{"compound": "V₃BiO₉", "space_group": "No. 12", "method": "r²SCAN", "electron self-trapping energy [eV]": 0.56, "depth of the self-trapped electron's level [eV]": 1.21, "depth of the level of an electron self-trapped on V [eV]": 1.21}